Simulation summary

[an independent-particle absorption spectrum with spin-orbit coupling (PBE, with HSE06's shift)] monoclinic Br2H2IRb (Cm), gap: HSE06, wavelength: 589, thickness: 500: constringence including spin-orbit effects = 27.4